{"compound": "As8Ga7In", "space_group": "F-43m", "method": "r²SCAN", "cell volume per atom [Å³ per atom]": 23}
{"compound": "Bi2SnTe5", "space_group": "Pm", "method": "r2SCAN+rVV10", "density [g cm⁻³]": 7.20, "E_compound − E_competing phases [meV atom⁻¹]": 22, "cohesive energy [eV/atom]": 2.86, "D(E_F) [per eV per atom]": 0.01}
{"compound": "Pd2Se4Ta", "space_group": "C2/m", "method": "r2SCAN+rVV10", "magnetic moment per atom [Bohr magnetons per atom]": 0.0}
{"compound": "LaTiO3", "space_group": "P4/mbm", "method": "r2SCAN+U", "formation energy from the elements [eV/atom]": -3.5}